Computed values

r2SCAN+U predicts that rhombohedral F3Mo [R-3c] has a vibrational contribution to the free energy at 50 K of 53 meV atom⁻¹, a vibrational contribution to the free energy at 100 K of 51 meV atom⁻¹, a vibrational contribution to the free energy at 200 K of 38 meV atom⁻¹, a vibrational contribution to the free energy at 298 K of 18 meV atom⁻¹, a vibrational contribution to the free energy at 600 K of -85 meV atom⁻¹ and a vibrational contribution to the free energy at 1000 K of -278 meV atom⁻¹.